Simulation summary

## hexagonal FeGe
LDA results
net moment: 0.6 μB/atom
observed: FeGe (B20, P213): saturation moment per atom = 0.5 μB (bulk, field-saturated helimagnet)

## CsCl [Pm-3m]
HSE06@PBE results
calculated band gap: 6.5 eV
observed: band gap = 8.3 eV (CsCl type, mostly low-temperature values)